With r²SCAN ΔSCF on r²SCAN+rVV10 geometries, we obtain for a Cl atom (bonded to Si of the surface) of reacted HfCl4 (split into Cl3Hf (on O) and Cl (on Si)) on SiO₂ (amorphous, Si-CH₃ coverage 4.1 nm⁻²) (adsorbed at an areal density of 0.69/nm²) (remark: its lab check passed, but had no case like this; one small patch, and a learned potential made the glass; other products may be lower) a BE(Cl 2p3/2) relative to E_vac of the surface prior to adsorption (single-line experimental calibration) of 204.70 eV.
With HSE06 ΔSCF on r²SCAN+rVV10 geometries, we obtain for a Cl atom (in Cl2Hf; bonded to Hf; one of 2 alike) of the adsorbed product of the step O-H* + O-HfCl3* → (O)2HfCl2* + HCl (earlier: HfCl4 binds at O-H and loses Cl as HCl) on amorphous InGaZnO₄ with 6.9 OH groups/nm² (adsorbed at an areal density of 0.86/nm²) (remark: its lab check passed, but had no case like this; one small patch, and a learned potential made the glass; the surface is metastable, as it has a lower form; the product may have lower forms) a BE(Cl 2p3/2) relative to E_vac of the surface prior to adsorption (single-line experimental calibration) of 203.61 eV.